First-principles data

WMo3Se6Te2 (P3m1), +2% uniaxial strain along [1-100] by HSE06@PBE → theoretical bandgap energy 1.11 eV
Li2TaNbO6 (R-3) by SevenNet-0 (machine-learned potential) → lowest zone-centre optic mode frequency (negative when imaginary) -105.9 cm⁻¹